Simulation summary

Compound & Space group & System & Method & Result & lab value \\
\hline
V$_{2}$SrO$_{6}$ & I4/mmm, tetragonal & - & r2SCAN+rVV10 & theoretical density 4.13 g cm⁻³; decomposition energy (negative if stable) 216 meV/atom; cohesive energy 5.86 eV/atom & - \\
Re$_{2}$O$_{7}$ & C2/m, monoclinic & - & r2SCAN+rVV10 & theoretical density 6.77 g cm⁻³; cohesive energy 5.59 eV/atom & Re2O7 (P212121): density 6.1 g/cm³ (298 K); Re2O7 (rhombic, P212121): cohesive energy 5.2299 eV per atom (0 K) \\
LuAgIn & P-62m & - & r²SCAN & theoretical density 10.00 g cm⁻³; cohesive energy 3.63 eV/atom; density of states at the Fermi level 0.28 per eV per atom & - \\
Pt$_{3}$Tl$_{2}$S$_{4}$ & Fmmm, orthorhombic & - & r2SCAN+rVV10 & theoretical density 9.30 g cm⁻³; decomposition energy (negative if stable) 86 meV/atom; cohesive energy 4.35 eV/atom & - \\
BaCsCl$_{3}$ & Cmcm, orthorhombic & - & r2SCAN+rVV10 & theoretical density 3.42 g cm⁻³; decomposition energy (negative if stable) 68 meV/atom; cohesive energy 4.07 eV/atom & - \\
PdSb$_{2}$ & Pa$\bar{3}$, cubic & - & r2SCAN+rVV10 & theoretical density 8.48 g cm⁻³; decomposition energy (negative if stable) -55 meV/atom; cohesive energy 3.70 eV/atom; density of states at the Fermi level 0.29 per eV per atom & density 8.625 g/cm³ (pyrite, 298 K) \\
H$_{6}$P$_{2}$O$_{5}$Cl$_{2}$ & P1, triclinic & - & r2SCAN+D4 & theoretical density 1.73 g cm⁻³; decomposition energy (negative if stable) 77 meV/atom & - \\
Cd(OH)Cl·4H$_{2}$O & P1, triclinic & - & r2SCAN+rVV10 & theoretical density 2.53 g cm⁻³; cohesive energy 3.47 eV/atom & - \\
RuFeMnCoO$_{6}$ & R3, rhombohedral & - & r2SCAN+U & theoretical density 5.81 g cm⁻³ & - \\
FeRuF6 & P21/c & - & r2SCAN+rVV10 & theoretical density 4.74 g cm⁻³; decomposition energy (negative if stable) 3 meV/atom; cohesive energy 4.37 eV/atom & - \\
C$_{4}$N$_{3}$Cl$_{7}$ & R3m, rhombohedral & - & r2SCAN+D4 & theoretical density 1.84 g cm⁻³; decomposition energy (negative if stable) 80 meV/atom & - \\
AgSO4 & C2/c & - & r²SCAN & theoretical density 4.17 g cm⁻³; decomposition energy (negative if stable) 44 meV/atom; cohesive energy 3.83 eV/atom & - \\
SrCa(CO3)2 & R-3, #148 & - & r²SCAN & theoretical density 3.10 g cm⁻³; decomposition energy (negative if stable) 22 meV/atom; cohesive energy 6.04 eV/atom & - \\
ScRh2Be & P4/mmm & - & r²SCAN & theoretical density 7.95 g cm⁻³; decomposition energy (negative if stable) 77 meV/atom; cohesive energy 5.45 eV/atom; density of states at the Fermi level 0.30 per eV per atom & - \\
ZnSrB$_{4}$ & Cmmm, orthorhombic & - & r2SCAN+rVV10 & theoretical density 4.84 g cm⁻³; decomposition energy (negative if stable) 430 meV/atom; cohesive energy 4.84 eV/atom; density of states at the Fermi level 0.19 per eV per atom & - \\
orthorhombic Bi2Se3 & Pnma & - & r2SCAN+D4 & theoretical density 7.56 g cm⁻³; decomposition energy (negative if stable) 12 meV/atom & Bi2Se3 (hexagonal, R-3m): density 7.5 g/cm³ (298 K) \\
Ni$_{3}$O$_{4}$ & Cmmm, orthorhombic & - & PBE+U & theoretical density 5.46 g cm⁻³ & - \\
AlPt$_{2}$K & P6$_{3}$/mmc, hexagonal & - & r²SCAN & theoretical density 7.60 g cm⁻³; decomposition energy (negative if stable) 158 meV/atom; cohesive energy 4.47 eV/atom; density of states at the Fermi level 0.42 per eV per atom & - \\
WCs$_{2}$S$_{4}$ & Pm, monoclinic & - & r2SCAN+rVV10 & theoretical density 4.09 g cm⁻³; cohesive energy 4.36 eV/atom & - \\
OsLaAs & P4/nmm, tetragonal & without spin polarization & PBE & theoretical density 10.03 g cm⁻³; cohesive energy 5.78 eV/atom; density of states at the Fermi level 0.27 per eV per atom & - \\
Al$_{2}$BaH$_{8}$ & R$\bar{3}$m, rhombohedral & - & r²SCAN & theoretical density 2.28 g cm⁻³; decomposition energy (negative if stable) 39 meV/atom; cohesive energy 2.81 eV/atom & - \\
U5O13 & Pmmm & - & r2SCAN+U & theoretical density 7.19 g cm⁻³; decomposition energy (negative if stable) 73 meV/atom & U5O13 (orthorhombic): density 8.38 g/cm³ \\
MgLiF$_{3}$ & Pnma, orthorhombic & - & r²SCAN & theoretical density 2.99 g cm⁻³; decomposition energy (negative if stable) 36 meV/atom; cohesive energy 4.72 eV/atom & - \\
MnCsCl$_{3}$ & R$\bar{3}$m, rhombohedral & - & r2SCAN+rVV10 & theoretical density 3.62 g cm⁻³; decomposition energy (negative if stable) -29 meV/atom; cohesive energy 3.67 eV/atom & density 3.48 g/cm³ (MnCsCl3 I (rhombohedral, 9-layer), immersion) \\
Hg$_{6}$Ge$_{3}$S$_{11}$ & P1, triclinic & - & r²SCAN & theoretical density 5.80 g cm⁻³; decomposition energy (negative if stable) 54 meV/atom; cohesive energy 2.59 eV/atom & - \\
NiBiAg$_{2}$LiO$_{5}$ & C2/m, monoclinic & - & r2SCAN+U & theoretical density 7.05 g cm⁻³; decomposition energy (negative if stable) 5 meV/atom & - \\
Mo$_{2}$Y$_{2}$O$_{7}$ & Fd$\bar{3}$m, cubic & - & r²SCAN & theoretical density 5.91 g cm⁻³; decomposition energy (negative if stable) 53 meV/atom; cohesive energy 6.48 eV/atom; density of states at the Fermi level 0.23 per eV per atom & - \\
Th3Pt3As4 & I-43d & - & r2SCAN+rVV10 & theoretical density 12.09 g cm⁻³; decomposition energy (negative if stable) -25 meV/atom; cohesive energy 6.28 eV/atom & - \\
Ir$_{2}$ThP$_{2}$ & P4/nmm, tetragonal & - & r²SCAN & theoretical density 13.37 g cm⁻³; decomposition energy (negative if stable) -20 meV/atom; cohesive energy 6.54 eV/atom; density of states at the Fermi level 0.24 per eV per atom & - \\
PbAgLiO$_{3}$ & C2/m, monoclinic & - & r²SCAN & theoretical density 7.08 g cm⁻³; decomposition energy (negative if stable) 41 meV/atom; cohesive energy 3.68 eV/atom & - \\
Ga$_{3}$InHg$_{2}$Te$_{8}$ & P$\bar{4}$, tetragonal & - & r2SCAN+rVV10 & theoretical density 6.31 g cm⁻³; decomposition energy (negative if stable) 8 meV/atom; cohesive energy 2.73 eV/atom & - \\
NbHS$_{2}$ & P6$_{3}$/mmc, hexagonal & - & r2SCAN+rVV10 & theoretical density 4.31 g cm⁻³; decomposition energy (negative if stable) -18 meV/atom; cohesive energy 4.81 eV/atom & - \\